Calculations on decohesion between adjacent (0001) planes in MoP (space group #187) (structure type: WC, bulk layer spacing at the cut: 1.59 Å, terminations of the two faces: P/Mo) with PBEsol on rescaled r2SCAN geometries (remark: not checked against measurements) yield a relaxed W_sep (1×1 cell, total for the two surfaces) of 6.29 J/m², a rigid W_sep (both faces together, unrelaxed) of 6.67 J/m² and an ideal cleavage strength (rigid separation, estimated at the opening where the r2SCAN stress peaks) of 49.7 GPa.
With PBE0-D3(BJ)//ωB97X-D3(BJ), we obtain for the gas-phase dissociative ionization e⁻ + FeCp(NH2) → FeCp⁺ + NH2 + 2 e⁻ (remark: not checked against measurements) a thermochemical onset at 0 K of 10.15 eV.
With r2SCAN+rVV10, we obtain for the reaction N-H* + MoO2Cl2 → N-MoO2Cl* + HCl at a full inhibitor layer of benzoic acid (bound by PhCOOH + NH2* → C7H5O2* + NH3; 4.3 per nm²), less one molecule per cell, on a-Si3N4 with 4.3 NH2/nm² and 4.3 NH/nm² (in-plane cell area 1.16 nm²) (remark: an unconfirmed saddle; one patch of a glass that a learned potential made; the slab has a lower form) an atoms-in-molecules (AIM) charge of the reacting N atom at the transition state of -1.96 e, an atoms-in-molecules (AIM) charge of the reacting H atom at the transition state of 0.42 e, an atoms-in-molecules (AIM) charge of the reacting Mo atom at the transition state of 2.49 e and an atoms-in-molecules (AIM) charge of the reacting Cl atom at the transition state of -0.53 e.
Calculations on a gold substitutional on nitrogen in WN (space group #221) with RPBE on r2SCAN geometries (remark: not checked against measurements) yield a solution energy of Au relative to bulk Au and N2 of 4.89 eV.
Calculations on gaseous Zn(CF3)2⁺ (doublet, cation of: bis(trifluoromethyl)zinc) with ωB97X-D3(BJ) yield a shortest Zn–C bond length (central atom to ligand) of 2.171 Å, a maximum Zn–C distance (central atom to ligand) of 2.181 Å and a θ(C–Zn–C) of 179 deg.
With binary-encounter-Bethe (BEB) theory on Hartree-Fock orbitals with an ωB97M-V threshold, we obtain for gaseous RhCl2 (name: rhodium dichloride) (remark: not checked against measurements; Hartree-Fock's electronic state may differ from DFT's) a maximum total EI cross section of 10.6 Å² and an E(σ_max) for electron-impact ionization of 74 eV.
Calculations on the initial uptake of (1-ethyl-1,4-cyclohexadiene)(ethylbenzene)ruthenium after the inhibitor bis(dimethylamino)dimethylsilane (100 Pa; a layer with a one-molecule gap in each cell wherever it stays) on clean TiN(100) vs. amorphous Si3N4 (4.3 NH2/nm², 4.3 NH/nm²) (P_prec = 10 Pa) with transition-state theory on optB88-vdW//r2SCAN+rVV10 (no better than guessing on published processes) (remark: r2SCAN+rVV10 missed its lab check on sticking probabilities; first steps on ideal surfaces, not a film's selectivity; one patch of a glass that a learned potential made; the limits are for a further step that takes 1 s or no time; the slab has a lower form; this approach missed its lab check on selectivity; uptake on Si3N4 is rough; uptake on TiN(100) is rough) yield a lower-bound estimate of the decadic logarithm of the uptake-rate ratio of TiN(100) to Si3N4 at 150 °C of 11.6, a lower-bound estimate of the decadic logarithm of the uptake-rate ratio of TiN(100) to Si3N4 at 250 °C of 10.6, a lower-bound estimate of the decadic logarithm of the uptake-rate ratio of TiN(100) to Si3N4 at 350 °C of 4.4, an upper bound of the log10 uptake-rate ratio of TiN(100) to Si3N4 at 150 °C of 18.2, an upper bound of the log10 uptake-rate ratio of TiN(100) to Si3N4 at 250 °C of 14.4 and an upper bound of the log10 uptake-rate ratio of TiN(100) to Si3N4 at 350 °C of 6.5.
With HSE06-D3(BJ)//r2SCAN+rVV10, we obtain for the reaction Si-H* + MoO2Cl2 → Si-Cl* + MoHO2Cl at a full inhibitor layer of butylphosphonic acid (bound by BuPO3H2 + H* → PC4H10O3* + H2; 5.1 per nm²), less one molecule per cell, on Si(100)-(2×1), with one H on each dimer atom (1.18 nm² cell) (remark: not checked against measurements) an E(adsorbed products) − E(separated reactants) of -0.47 eV and an E(separated products) − E(separated reactants) of 0.92 eV.
With RPBE on rescaled r2SCAN geometries, we obtain for an unsupported nanowire of diameter 0.47 nm with its axis along [111], made of Au (space group #225) (periodic cell of 7 atoms, current parallel to the wire, at 300 K) (remark: not checked against measurements; very sensitive to the Fermi level) a G_ball of 1.92 G₀, a ballistic conductance per unit area of 0.836 ×10¹⁵ S/m², a ballistic G/A as a fraction of the bulk value of 1.02 and a σ/σ_bulk in the constant relaxation time approximation with τ = τ_bulk of 0.191.
With transition-state theory on ωB97M-V//r2SCAN+rVV10, we obtain for the reaction Mg(C5H5)2(g) + NH2* → NH(MgC5H5)* + C5H6(g) (exchange with a surface group; the two bonds swap partners) at a surface Ga atom on otherwise clean Al0.25Ga0.75N(10-10) surface (neighbouring N atom carrying H, lateral cell area 1.29 nm²) (remark: not checked against measurements; a higher saddle may lie on the way; crowded by its periodic images; one random arrangement of the alloy; the saddle covers only a later part of the step) a log10(k/s⁻¹) from the start of the reaction path at 700 °C of 4.2, a log10(k/s⁻¹) from the start of the reaction path at 900 °C of 5.7 and a log10(k/s⁻¹) from the start of the reaction path at 1100 °C of 6.8.
With r2SCAN-D4//ωB97X-D3(BJ), we obtain for B–PH3 bond cleavage in gas-phase B(PH3) (remark: not checked against measurements; a ground state's spin is unsure) a bond dissociation energy at 0 K of 0.75 eV.
Calculations on germanium-doped ZrO2 in the polar Pca2_1 phase, Ge on 6.25% of cation sites ((111) epitaxial film, -2% biaxial strain, alloy modeled by one Zr30Ge2O64 SQS) with PBEsol (remark: not checked against measurements) yield a mean static dielectric constant at fixed strain of 28.8, an ε_zz^S (static, z along the film normal) of 32.2, a direction-averaged optical permittivity of 5.45, a long-axis (a) static dielectric constant, strain-clamped of 21.1, a static dielectric constant along b at fixed strain of 29.0 and a static dielectric constant parallel to the polarization axis c at constant strain of 36.4.